We ran WC on the (110) surface of LaCu2F6 (C2/m) (11.1 Å film) and found that its work function is 5.22 eV. We ran MS1 on the (111) surface plane of cubic intermetallic Ir$_{3}$Rh (Pm$\bar{3}$m) (4.4 Å thick film) and found that its work function is 5.39 eV.